DFT results

[r2SCAN] ZrScB24 [No. 166]: 11 component of the elastic stiffness tensor in Voigt notation = 545 GPa, 12 component of the elastic stiffness tensor in Voigt notation = 93.5 GPa, 13 component of the elastic stiffness tensor in Voigt notation = 57.6 GPa, 33 component of the elastic stiffness tensor in Voigt notation = 580 GPa, 44 component of the elastic stiffness tensor in Voigt notation = 188 GPa, 14 component of the elastic stiffness tensor in Voigt notation = -51.4 GPa
[r2SCAN] AlCuPtSc [No. 216]: colour parameter L* = 75, CIE 1976 a* coordinate = 12, CIELAB b* = 17, CIELAB chroma = 21
[r2SCAN] Al4La3Ge6 [No. 164]: N(E_F) = 0.36 per eV per atom
[r2SCAN] CoMoTi2 [No. 123]: n(Ti 3d) per atom summed over filled states = 2.9, occupied Ti 3d band center relative to the Fermi level = -1.70 eV, n(Mo 4d) per atom summed over filled states = 5.6, occupied Mo 4d band center relative to the Fermi level = -1.77 eV, n(Co 3d) per atom summed over filled states = 7.8, occupied Co 3d band center relative to the Fermi level = -1.98 eV
[r2SCAN] Sn6Ru4Mg [No. 121]: bulk elastic modulus = 122 GPa
[r2SCAN] ZnAg2Ca [No. 62]: ε_2 at 0.5 eV excluding the intraband (Drude) term = 76, ε_2 at 0.75 eV excluding the intraband (Drude) term = 49, ε_2 at 1 eV excluding the intraband (Drude) term = 35, ε_2 at 1.25 eV excluding the intraband (Drude) term = 26, ε_2 at 1.5 eV excluding the intraband (Drude) term = 19, ε_2 at 2 eV excluding the intraband (Drude) term = 13
[r2SCAN+rVV10 shifted to the HSE06 gap] SmHoCl3 [C2/m]: principal refractive index at 589 nm (11° from a) = 1.87, 589 nm refractive index for polarization 38° off the c-axis = 2.78, refractive index for 589 nm light polarised parallel to the b-axis = 3.82
[r2SCAN] Ga3Ge [No. 225] (remark: elastically unstable): 11 component of the elastic stiffness tensor in Voigt notation = 51.7 GPa, 12 component of the elastic stiffness tensor in Voigt notation = 63.8 GPa, 44 component of the elastic stiffness tensor in Voigt notation = 4.9 GPa
[r2SCAN] Sc4Mg5Ag [P4/mmm]: volume dependence of the magnetic moment, ∂ln m/∂ln V = 1.38, hydrostatic bulk modulus = 53.3 GPa
[r2SCAN] Ca2Sr9Ba [No. 123]: mean Bader atomic volume of barium = 51.7 Å^3, mean Bader atomic volume of strontium = 50.8 Å^3, mean Bader atomic volume of calcium = 79.3 Å^3
[r2SCAN] GaAuMg2Ba [No. 107]: width of the hyperbolic frequency range = 0.00 eV, average interband ε₂ between 800 and 2500 nm = 33
[r2SCAN+rVV10] ScBeNaTe3 [No. 63]: average Na Bader charge = 0.87 e, average Be Bader charge = 1.53 e, average Sc Bader charge = 1.70 e, average Te Bader charge = -1.37 e
[r2SCAN] NbHfLaO6 [No. 163]: principal EFG component V_zz at the La site = -1.94 ×10²¹ V/m², EFG asymmetry parameter η at the La site = 0.00, La quadrupolar coupling magnitude = 9.66 MHz, highest ν_NQR(La) = 2.07 MHz, principal EFG component V_zz at the Hf site = 10.1 ×10²¹ V/m², EFG asymmetry parameter η at the Hf site = 0.00
[r2SCAN+rVV10] Na2Bi2US6 [C2/m]: average volume per atom = 25.4 Å³/atom
[r2SCAN+rVV10] CHKN4O [P21/c]: [10−1] hole mass = 2.8 m_0, hole effective mass along the b axis = 5.6 m_0, m* of holes at 24° from the normal to (100) = 15 m_0
[r2SCAN] PdNiTi [No. 12]: ΔE_f = -0.53 eV atom⁻¹
[r2SCAN] Ti2ZrO [No. 65]: mean Bader atomic volume of zirconium = 17.3 Å^3, mean Bader atomic volume of titanium = 15.9 Å^3, mean Bader atomic volume of oxygen = 10.2 Å^3
[r2SCAN] Ir4MgTh [No. 216]: ε_2 at 3 eV excluding the intraband (Drude) term = 11, ε_2 at 5 eV excluding the intraband (Drude) term = 11
[r2SCAN+rVV10] La4GeAsS2 [No. 10]: ω_p = 3.26 eV, root mean square (RMS) electron velocity on the Fermi surface = 6.44 ×10⁵ m/s, interconnect figure of merit ρλ = 29.8 ×10⁻¹⁶ Ω m², lowest free-carrier plasma energy = 3.24 eV, largest principal plasma frequency = 3.29 eV, resistivity–mean free path product along the best axis = 29.3 ×10⁻¹⁶ Ω m²
[r2SCAN] GaZn11Sc [No. 12]: width of the hyperbolic frequency range = 0.00 eV, average interband ε₂ between 800 and 2500 nm = 43
[r2SCAN+rVV10] AcLiCs2Cl6 [No. 225]: highest ν_NQR(Cl) = 1.70 MHz
[HSE06] Li4TlBiO6 [C2]: calculated band-gap energy = 2.77 eV
[r2SCAN+U shifted to the HSE06 gap] MnCsPO4 [No. 33]: refractive index in the long-wavelength limit = 1.61, electronic dielectric constant = 2.59, n at 589 nm = 1.62, long-wavelength birefringence = 0.000, birefringence Δn at 589 nm = 0.001, Abbe number V_d = 59
[r2SCAN] CoZrP [No. 62]: ω_p = 1.00 eV, root mean square (RMS) electron velocity on the Fermi surface = 2.21 ×10⁵ m/s, interconnect figure of merit ρλ = 124 ×10⁻¹⁶ Ω m², lowest free-carrier plasma energy = 0.81 eV, largest principal plasma frequency = 1.16 eV, resistivity–mean free path product along the best axis = 91.8 ×10⁻¹⁶ Ω m²